First-principles data

compound  case  theory  remark  ΔE_rxn (species adsorbed separately) [eV]
the reaction NH2NH* → NHNH* + H* on Rh(111) precovered with 11.9 F per nm²  1.01 nm² cell  RPBE//rev-vdW-DF2  not checked against measurements  1.41